First-principles data

Compound; Space group; System; Functional; Remark; Result
ordered Hf0.5Zr0.5O2; Pc, monoclinic; point defect La_{Hf}, polar orthorhombic phase, Hf and Zr in alternate (001) planes, charge +2, spin 3/2, about C1 symmetry, nucleus: O with 1 O at 2.08 Å, 2 Hf at 2.19 to 2.26 Å and 2 Zr at 2.22 to 2.34 Å, 6.34 Å from the atom with the most spin; PBEsol on HSE06 geometries; "a lower, rearranged state exists; the defect's images may have set the spin's place"; "a_iso(¹⁷O) -15.5 MHz; A_dip(¹⁷O) (A∥ = A_iso + 2A_dip) -18.8 MHz; ¹⁷O CQ -5.22 MHz; Voronoi spin population of the atom 0.357 electrons"
gaseous C6F12O⁻; -; doublet, anion of: perfluoro(2-methyl-3-pentanone); ωB97X-D3(BJ); -; "smallest carbon-fluorine bond distance 1.337 Å; r_max(C–F) 1.409 Å; shortest C–C bond length 1.477 Å; length of the longest carbon–carbon bond 1.564 Å; d(C-O) 1.286 Å"
CH2C(CH)CH2* → CH2CCH2* + CH* on Al/Ir-terminated IrAl(110); -; -; harmonic transition-state theory on optB88-vdW//rev-vdW-DF2; the same calculation in rev-vdW-DF2 missed its lab check on barriers; "log10 of the forward rate constant in s⁻¹ at 200 °C 7.0; log10 of the forward rate constant in s⁻¹ at 300 °C 8.2; log10 of the forward rate constant in s⁻¹ at 400 °C 9.0; common logarithm of the rate constant of the back reaction in s⁻¹ per site, at 300 °C and unit coverages 8.9"
the gas-phase insertion SiH(CH3)3 + SiHCl → CH3Si(CH3)2SiH2Cl; -; -; CCSD(T)//ωB97X-D3(BJ); the same calculation in ωB97M-V missed its lab check on activation energies; activation enthalpy at 298 K relative to the separated reactants on the singlet surface -10.4 kJ/mol
a-InGaZnO (In:Ga:Zn = 2:1:2); -; "O atom (of a hydroxyl; neighbours Zn at 2.04 Å (which has 4 O), In at 2.23 Å (5 O), In at 2.41 Å (4 O); H at 0.984 Å; 0.98 Å from the defect) at interstitial H (charge -1; as a hydroxyl; nearest metals Zn at 2.6 Å, In at 2.7 Å, In at 2.7 Å, Zn at 2.9 Å and In at 2.9 Å)"; r2SCAN ΔSCF; "a learned potential made the glass; it may ionize in a larger cell; metals trap two of the electrons, and in HSE06 such forms are almost never as stable as charge +1; without the cell's charged background, about 0.2 eV higher per unit of positive charge"; O 1s core-level binding energy shift relative to the O average in the defect-free film 0.95 eV
t-Hf0.5Zr0.5O2 (space group P42/nmc) with 6.25% Y on cation sites, 1.56% compensating V_O and 1.56% uncompensated V_O, each per O site; -; 0 GPa, Hf15Zr15Y2O62 quasirandom supercell, single configuration; DFT (LDA); the same calculation in r2SCAN+rVV10 missed its lab check; energy relative to the polar orthorhombic Pca2_1 phase -3.6 meV per formula unit
the reaction CH3C(C)CHC(CH)CH3* + O* → CH3C(C)CHC(C)CH3* + OH* on Ru(0001); -; -; RPBE//rev-vdW-DF2; -; barrier height from the separately adsorbed reactants 1.39 eV
gas-phase dissociative electron attachment e⁻ + SiMe3(NHtBu) → SiMe2(NHtBu) + CH3⁻; -; -; PBE0-D3(BJ)//ωB97X-D3(BJ); not checked against measurements; thermodynamic threshold (T = 0 K) 3.79 eV